First-principles data

1. protonolysis reaction SnClF3(g) + HF(g) → SnF4(g) + HCl(g): r2SCAN-D4//ωB97X-D3(BJ) (remark: the same calculation in ωB97M-V missed its lab check on activation energies; the saddle lies below the separated products) enthalpy of activation at 298 K (singlet pathway, from separated reactants) 25.2 kJ/mol
2. aqueous Si–N bond cleavage in Si(OH)3-NHSiF3 (Si3N4 cluster model) by H2O with the assistance of H3PO4, extra explicit waters: 3, etchant: 1 M, mechanism: associative: LC-ωPBE-D3(BJ)/SMD//B3LYP-D4 (remark: this method missed its lab check) reactant-complex free energy at 25 °C, referenced to the free reactants 14.6 kJ/mol, G(TS1) − G(separated reactants) for Si–O bond formation with H transfer at 25 °C 73.4 kJ/mol, Gibbs energy change from the separated reactants to the first intermediate (adduct) at 25 °C 59.9 kJ/mol, ΔG of the second intermediate vs. separated reactants (adduct, 25 °C) 47.5 kJ/mol, Gibbs energy ΔG of the post-reactive complex relative to the reactants at infinite separation (25 °C) 1.7 kJ/mol
3. amorphous Si2N2O, reaction Si-O + H2S → Si-SH + H-O of one molecule with one Si-O bond, at one 1.64 Å bond picked as typical, with the attacked Si bonded to 1 O and 3 N, and the leaving O to 2 Si at an angle of 114° to the bond: r2SCAN+rVV10 (remark: this method missed its lab check on reaction energies; a learned potential made the glass; other bonds change too; the attacked bond doesn't fully break) Gibbs free energy of reaction at 25 °C with each gas at 1 bar 3.36 eV, Gibbs free energy of reaction at 400 °C with each gas at 1 bar 4.05 eV, Gibbs free energy of reaction at 900 °C with each gas at 1 bar 4.95 eV
4. Si(100)-(2×1) with every dimer capped by one NH2 and one H, the NH2 groups aligned on one side of the row, surface Si atom (bonded to 3 Si, and to C of the adsorbate; 1.7 Å below the adsorbate-free surface's top heavy atom; one of 2 alike) beside reacted hexafluorobutadiene (turned into C4H4F6N2 (with H4N2 from the slab, on Si)), areal coverage of 0.85 per square nanometer: r2SCAN+rVV10 (remark: other products may be lower) minimum bond distance r_min(Si–Si) 2.32 Å, maximum bond distance r_max(Si–Si) 2.42 Å, Si–C bond length to the adsorbate 2.03 Å
5. non-crystalline In-Ga oxide of metal composition In:Ga = 1:2, O atom (bonded to 1 In and 2 Ga at 1.82 to 2.12 Å), defect-free, melt-quenched sample 3: LAK on r2SCAN geometries (remark: such values missed their lab check; a learned potential made the glass) ¹⁷O NMR quadrupolar coupling parameter C_Q 3.76 MHz
6. fully H-terminated diamond(111), one H per top-layer C, surface C atom (bonded to 3 C, and to Hf of the adsorbate; 0.1 Å above the adsorbate-free surface's top heavy atom) beside the adsorbed product of the step C-H* + Hf(NMe2)4 → C-Hf(NMe2)3* + HNMe2, areal coverage of 1.14 per square nanometer: r2SCAN+rVV10 (remark: the product may have lower forms) d(C–C) 1.55 Å, C–Hf bond length to the adsorbate 2.47 Å
7. bare Pt(111), surface Pt atom (bonded to 9 Pt, and to O of the adsorbate; level with the adsorbate-free surface's top heavy atom; one of 2 alike) beside the adsorbed product of the step H2O → OH* + H* (H2O dissociates at a bond to H), coverage 0.94 per nm²: PBEsol ΔSCF on r2SCAN+rVV10 geometries (remark: the program warned about the relaxation's electronic state; the product may have lower forms) Pt 4f7/2 binding energy (referenced to the Fermi level, calibrated to one measured line) 71.08 eV, ΔBE(Pt 4f7/2) vs. the substrate peak 0.01 eV
8. gaseous SnFBr3, name: tribromofluorotin: G0W0@ωB97X-D3(BJ)//ωB97X-D3(BJ) electron binding energy of occupied level 1, numbered downward from the highest with degenerate levels taken together 11.5 eV
9. •Ge≡Si3 dangling-bond center close to the SiO2/relaxed Si0.75Ge0.25(001) interface, 0.5 Å into the Si0.75Ge0.25 from interface 2, total charge 0, reaction: Ge• + H2O → Ge-OH + H: HISS (remark: one path at one site in one model; the released atom ends up bonded, not free; an end point may not be fully relaxed; not checked against measurements) reverse barrier 0.87 eV
10. HfO2 (space group Pca21), N on O's site next to Si on Hf's site, charge +3, at a 3-fold site of O, C1 symmetry: PBEsol at r2SCAN's lattice ⟨d(N–O)⟩ over 2 O neighbors of the defect N 1.456 Å, ⟨d(Si–O)⟩ over 2 O neighbors of the defect Si 1.719 Å
11. hydroxylated α-Al2O3(0001), with 5.1 terminal OH and 5.1 bridging OH per nm², C atom (in C4H13N2Si; bonded to 3 H and N; one of 4 alike) of the adsorbed product of the step O-H* + SiH(NMe2)3 → O-SiH(NMe2)2* + HNMe2, coverage 0.73 per nm²: PBEsol ΔSCF on r2SCAN+rVV10 geometries (remark: not checked against measurements; the product may have lower forms) C 1s core-level shift relative to C bonded to 3 H and N in gas-phase SiH(NMe2)3 -0.52 eV
12. InP, Os_In, most stable geometry for each charge state: HSE06 relaxation volume at charge +1, Fermi level at the top of the valence band -14.9 Å^3, relaxation volume for q = +1, EF at the CBM -0.8 Å^3, linear strain dependence of the formation energy under in-plane biaxial tension on (001), defect charge +1, Fermi level pinned at the valence band edge 60 meV/%, strain derivative of the defect formation energy under uniaxial tension along [110], charge state +1, Fermi level at the VBM 30 meV/%
13. GaN, As_N–Mn_Ga complex, charge +1, spin 3/2, about Cs symmetry, nucleus: Ga with 4 N at 1.92 to 1.98 Å, 2.88 Å from the atom with the most spin: PBEsol on HSE06 geometries (remark: the isotropic part lacks core polarization) ⁶⁹Ga isotropic hyperfine coupling 19.5 MHz, b(⁶⁹Ga) (axial hf term, A∥ = a + 2b) 1.25 MHz
14. β-ZrF4(100) surface, ligand transfer F* + AlCl(CH3)2 → CH3* + AlFCl(CH3), which hands CH3 to a top Zr atom (originally bonded to 6 F; already with 1 CH3 in place of as many F), in-plane supercell area: 1.54 nm2: RPBE//r2SCAN+rVV10 (remark: not checked against measurements; the product has a lower form) reaction energy from the separated reactants to the separated products 1.15 eV, product desorption energy 0.13 eV
15. clean Si0.5Ge0.5(001)-2×1, band of the Si-H stretch of SiH3 bonded to Si (the lower in wavenumber of 2 such; one mode per cell) at the reacting site after the step Si2H6(g) → Si2H5* + H* (at the two atoms of one dimer (bare Si and bare Si)), 2.5 nm² cell: rev-vdW-DF2 (remark: not checked against measurements; the product may have lower forms) IR band intensity per simulation cell (electric field along the surface normal) 12 km/mol
16. reaction Ru(CH3)Cp(CO)2* → Ru(cyclo[CCHCHCHCH])(CH3)(CO)2* + H* on Ru(0001) precovered with 1.9 (Cp) per nm², periodic surface cell of 1.59 square nanometres: RPBE//rev-vdW-DF2 ETS − E(gas-phase reactant) 0.67 eV